We ran DFT-HSE06 on V_Ga in GaP (charge 0, spin 3/2, about Td symmetry, nucleus: P with 4 Ga at 2.36 to 2.38 Å, 3.9 Å from the atom with the most spin, mean of 12 alike) (remark: the isotropic part lacks core polarization) and found that its eigenvalue of A(³¹P) closest to zero is 5.78 MHz, its ³¹P principal hyperfine coupling constant (intermediate in magnitude) is 6.03 MHz and its strongest principal phosphorus-31 hyperfine coupling is 21.8 MHz.
When P on Si's site next to P on Si's site in beta-Si3N4 in P63/m (charge +1, spin 1/2, about C1 symmetry, nucleus: P with 4 N at 1.58 to 1.67 Å, part of the defect, 3.11 Å from the atom with the most spin) is calculated with DFT-HSE06 (remark: this charge is never the stable one; the isotropic part lacks core polarization), the eigenvalue of A(³¹P) closest to zero is 97.8 MHz, the ³¹P principal hyperfine coupling constant (intermediate in magnitude) is 99.9 MHz and the strongest principal phosphorus-31 hyperfine coupling is 147 MHz.
When the (C_Si + P_Si) complex in alpha-quartz SiO2 in P3_221 (charge 0, spin 1/2, about C1 symmetry, nucleus: P with 4 O at 1.45 to 1.58 Å, part of the defect, 4.01 Å from the atom with the most spin) is calculated with DFT-HSE06 (remark: this charge is never the stable one; the isotropic part lacks core polarization), the eigenvalue of A(³¹P) closest to zero is 0.74 MHz, the ³¹P principal hyperfine coupling constant (intermediate in magnitude) is 0.80 MHz and the strongest principal phosphorus-31 hyperfine coupling is 1.97 MHz.